| Compound | Symmetry | Case | Method | Remark | Result |
|---|---|---|---|---|---|
| alpha-cesium hydrogen difluoride | I4/mcm, no. 140 | fluorine-site oxygen, sublattice concentration 1/16 | revPBE+D3(BJ) | - | total magnetization of the cell 1 μ_B; largest atomic spin magnetic moment 0.989 μ_B |
| hexagonal gadolinium(III) chloride | - | gadolinium-site strontium, Sr doping level: 16.7% | DFT-PBE | doubtful | total magnetization of the cell 35.61 μ_B; largest atomic spin magnetic moment 6.779 μ_B |
| rhombohedral MnHfO₃ | R3c, no. 161 | manganese-site indium, sublattice concentration 1/8 | r²SCAN+rVV10 | - | total magnetization of the cell 4 μ_B; largest atomic spin magnetic moment 4.008 μ_B |
| BiSbSeTe₂ | - | bismuth-site cadmium in a sheet, sublattice concentration 1/4 | PBE+D3 | doubtful | total magnetization of the cell 0.005 μ_B; largest atomic spin magnetic moment 0.001 μ_B |
| α-Si3N4 | P31c | neutral N vacancy (site 4 of 4), 28-atom cell | BLYP | - | total magnetization of the cell 1 μ_B; largest atomic spin magnetic moment 0.110 μ_B |
| rhombohedral NaCrSe₂ | R3̄m, no. 166 | chromium-site platinum, Pt doping level: 14.3% | RPBE | - | total magnetization of the cell 19 μ_B; largest atomic spin magnetic moment 3.378 μ_B |
| triclinic ordered YBiSe₁.₅Te₁.₅ | P1, no. 1 | selenium-site chlorine (site 1 of 3), sublattice concentration 1/9 | DFT (LDA) | doubtful | total magnetization of the cell 0.282 μ_B; largest atomic spin magnetic moment 0.066 μ_B |
| tetragonal manganese thiochromite | I4₁/amd, no. 141 | manganese-site bismuth, sublattice concentration 1/4 | DFT-r2SCAN | - | total magnetization of the cell 10 μ_B; largest atomic spin magnetic moment 4.278 μ_B |
| monoclinic H₁₂CrN₄Cl₂I | C2/m, no. 12 | chlorine-site bromine, sublattice concentration 1/4 | DFT-PBE | - | total magnetization of the cell 6 μ_B; largest atomic spin magnetic moment 2.798 μ_B |
| Ruddlesden–Popper Sr₃Ti₂O₇ | I4/mmm, no. 139 | titanium-site iron, sublattice concentration 1/4 | vdW-DF-C09 | - | total magnetization of the cell 2 μ_B |
| In4TeSeS2 | P3m1 | Bi substituting for Te, 1 in 4 | PBE+D3(BJ) | doubtful: the moment doesn't fit the electron count, so bands are partly filled on this k-mesh | total magnetization of the cell 0.668 μ_B; largest atomic spin magnetic moment 0.184 μ_B |
| monoclinic Al₂GeSiO₇ | Cm, no. 8 | silicon-site iron, sublattice concentration 1/4 | DFT-r2SCAN | - | total magnetization of the cell 4 μ_B; largest atomic spin magnetic moment 2.834 μ_B |